First-principles data

DFT (r2SCAN) gives a Si dangling bond (backed by two C and one O) with added H near the interface of SiO2 on 3C-SiC(001) (0.8 Å into the 3C-SiC from interface 2) (remark: one site in one model; this method missed its lab check) a Si-H bond length (charge state 0) of 1.432 Å, a harmonic Si-H stretch wavenumber (charge state 0) of 2553 cm-1, an anharmonic Si-H stretch wavenumber (charge state 0) of 2495 cm-1, a harmonic Si-D stretch wavenumber (charge state 0) of 1837 cm-1 and an anharmonic Si-D stretch wavenumber (charge state 0) of 1807 cm-1.